First-principles data

Formula	Symmetry	System	Functional	Remark	Result
LiGaC	P63/mmc, no. 194	-	PBEsol	-	wavenumber of the lowest-lying optical phonon at the Brillouin zone centre (negative if imaginary) 57.97 cm-1; mean clamped-ion dielectric constant 11.26; static refractive index n(0) averaged over directions 3.356
YFeZn5	P4/mmm, no. 123	-	PBEsol	not the ground state	crystal density 6.612 g/cm³; average nearest-neighbour interatomic distance 2.603 angstrom; unit-cell parameter a 4.262 angstrom; unit-cell edge length c 6.521 angstrom; mean distance between the Zn site and its first-shell neighbors 2.863 angstrom
magnesiochromite (MgCr2O4)	-	-	PBEsol+DMFT	not the ground state	long-time d-shell moment in the paramagnet (maximum over sites) 2.912 μB; largest instantaneous d-shell magnetic moment 3.051 μB
ZnHg4Se2Te3	I-4m2, no. 119	lattice fixed to that of CdHg4Se2Te3	SevenNet-l3i5 (machine-learned potential)	-	G_Hill 13.76 GPa; modulus of elasticity (Hill average) 36.10 GPa; elastic tensor component C11 56.12 GPa; elastic tensor component C12 13.96 GPa; elastic tensor component C13 26.38 GPa; elastic tensor component C33 41.68 GPa
Ru2RhNi2Ga5	R-3m	+0.5% uniaxial strain along [0001]	LDA	-	atomic volume 12.6 Å^3/atom
YAsS	Pnma, no. 62	-	PET-OMAD-S (machine-learned potential)	-	atomic volume 20.1 Å^3/atom
ErPt2Zn3	P6/mmm	-	PET-OMat-S (machine-learned potential)	-	atomic volume 17.3 Å^3/atom
Hf2Sn3S10	P-3m1, no. 164	-	MS-B86bl	-	CBM effective mass 0.56 mₑ